Simulation summary

Ge2Bi5 (P2_1/m) by r²SCAN+rVV10 -> formation enthalpy 0.04 eV per atom
SnAlMn4Ge (P4/nmm) by r²SCAN -> maximum magnetic moment on an individual atom 3.94 μB, energy advantage of parallel spin alignment over the best alternative arrangement -77 meV per magnetic atom
OsCrO4 (I4_1md) by r²SCAN+rVV10 -> atomic volume 10.2 Å^3/atom
Cu6In (Imma) by r²SCAN -> ρ 8.96 g/cm^3, energy above the lowest-energy combination of other phases 21 meV per atom, E_coh 3.68 eV per atom, D(EF) 0.28 per eV per atom
MnYbSiO5 (P-1) by r²SCAN -> formation enthalpy -2.91 eV per atom
RuFe15Nb8 (R-3m), double counting: fixed, bands: pbesol, kelvin: 600 by PBEsol+DMFT at 600 K with a fixed double counting -> spectral weight on magnetic ions normalised to the total at the poorer edge of the DMFT energy gap, assigned 0 if there is no gap or a broad band sets it 0.00 %
TiVO4(NO3) (P21/m) by r²SCAN+rVV10 -> magnetic moment 0.00 μB/atom
scandium oxybromide (ScOBr) (Pmmn) by the RPA on two polymorphs -> random-phase approximation (RPA) correction to the energy with respect to the initial structure 0.0 meV per atom, energy above the starting polymorph (RPA) 0.0 meV per atom
MoAlBeO4 (Pnma) by r²SCAN+U -> ρ 4.87 g/cm^3, energy above the lowest-energy combination of other phases -14 meV per atom
Sn3Ni2O8 (R-3m), start: r²SCAN by spin-polarised G0W0@r²SCAN -> E(lowest empty d) − E_CBM (G0W0, r2SCAN starting point) 0.70 eV
TiPtS2 (P3m1) by r²SCAN -> elastic shear modulus 26 GPa, Young's modulus E 73 GPa
Li8Fe7CoAs8 (P-4m2) by r²SCAN -> ρ 4.90 g/cm^3, energy above the lowest-energy combination of other phases 9 meV per atom, E_coh 3.53 eV per atom, D(EF) 0.04 per eV per atom
(130) Ni3CuO6 surface (Cmmm) by r²SCAN -> surface energy σ 1.70 J m⁻²
SnCa2S4 (P2_1/m) by r²SCAN -> magnetic moment 0.00 μB/atom
Ti4Cr2AlSn (P-4m2) by r²SCAN -> formation enthalpy -0.28 eV per atom
Cr6C (C2/m) by PET-OMat, harmonic, on a structure that the potential relaxed and DFT didn't -> wavenumber of the lowest-lying q = 0 optical phonon computed with an ML potential (negative for an unstable mode) 20 1/cm, maximum phonon frequency at Γ from a machine-learned interatomic potential (no NAC) 710 1/cm, phonon ω_min over cell-doubling q (ML potential, < 0 if imaginary) 10 1/cm, frequency of the most unstable phonon mode with a machine-learned interatomic potential (negative, or 0 if all modes are stable) 0 1/cm, phonon ω_max (MLIP) 736 1/cm, MLIP-predicted mean phonon wavenumber 296 1/cm
(31-1) AuBiSe2 surface (C2/m) by r²SCAN+rVV10 -> surface energy σ 0.31 J m⁻²
Sn3AlInN4 (P3m1) by r²SCAN+rVV10 -> atomic volume 19.6 Å^3/atom
GaMnPo2 (P-3m1) by r²SCAN -> formation enthalpy -0.30 eV per atom
Cr3LaAs3 (P1) by r²SCAN+rVV10 -> atomic volume 18.6 Å^3/atom
ZrZnBi2O6 (Cc) by r²SCAN+rVV10 -> formation enthalpy -2.09 eV per atom
β-B2O3 (Cmc21) by diffusion Monte Carlo on cohesion (with LDA's fixed nodes, against r²SCAN) -> diffusion Monte Carlo correction to the cohesive energy 0.00 eV per atom
CuOsO3 (I4122) by r²SCANh -> formation enthalpy -0.69 eV per atom
Ta2ZrC2 (R-3m), no spin by r²SCAN -> formation enthalpy -0.83 eV per atom